Calculated properties

FeRh5Ga2 (I4/mmm); DFT-r2SCAN; density of states at the Fermi energy: 0.65 per eV per atom
Ba2MnInTe5 (Cmc2_1); r2SCAN+rVV10; density of states at the Fermi energy: 0.26 per eV per atom
Mg2PdSi2 (C2/m); DFT-r2SCAN; density of states at the Fermi energy: 0.25 per eV per atom
CaAgZn (Pnma); DFT-r2SCAN; density of states at the Fermi energy: 0.55 per eV per atom
FeNiP (P-62m); DFT-r2SCAN; density of states at the Fermi energy: 0.42 per eV per atom
Pd5AgP2 (Immm); DFT-r2SCAN; density of states at the Fermi energy: 0.39 per eV per atom
SrAu2Te2 (P-3m1); r2SCAN+rVV10; density of states at the Fermi energy: 0.034 per eV per atom
Sr3Rh4Sb4 (Immm); DFT-r2SCAN; density of states at the Fermi energy: 0.57 per eV per atom
SrMg2Ag2 (I4/mmm); DFT-r2SCAN; density of states at the Fermi energy: 0.52 per eV per atom
RhPd3Ge2 (Pmc2_1); DFT-r2SCAN; density of states at the Fermi energy: 0.26 per eV per atom
SrNb5O13 (Pbcm); DFT-r2SCAN; density of states at the Fermi energy: 0.11 per eV per atom
C36 MgNi2 (P6_3/mmc); DFT-r2SCAN; density of states at the Fermi energy: 0.75 per eV per atom